Simulation summary

monoclinic La₆NSe₃S₂ (space group No. 12), neutral interstitial sulfur (Sᵢ), 36-atom supercell, referenced to the pure elements | DFT (r2SCAN) | formation energy -2.6 eV